{"compound": "a bilayer of MoSiGeN4 (N-Ge-N-Mo-N-Si-N from the bottom) on MoSi2N4 in AbBcBbA AbBcBbA stacking", "system": "sites lettered from the bottom, anions in capitals, strained to a common lattice", "method": "optB86b-vdW", "remark": "not checked against measurements", "stacking energy relative to AbBcBbA BcCaCcB [meV per unit cell]": 61.67, "interlayer spacing d (between the facing atomic planes) [Å]": 3.415, "out-of-plane potential difference (top minus bottom, in vacuum) [mV]": 554.6}